formula  space group  case  method  remark  result
GeNiZr half-Heusler(110) surface  -  6.2 Å thick  rVV10  -  WF 4.24 eV
Se₅Te₃Ti₂Zr₂  P1, triclinic  bismuth-for-tellurium substitution (site 2 of 3), 1-in-9 replacement  HSE06+D3(BJ)  doubtful: it includes the strain energy of another functional's geometry  energy of substitution 1.57 eV